Within DFT-PBEsol, Fe4Pd2AlBi (R3m) is found to have a volumetric mass density of 9.858 g/cm^3, a mean nearest-neighbor separation of 2.514 angstrom, an a of 4.252 angstrom, a c-axis length of 21.70 angstrom and a mean bond length between the Fe site and its 12 nearest neighbours of 2.765 angstrom.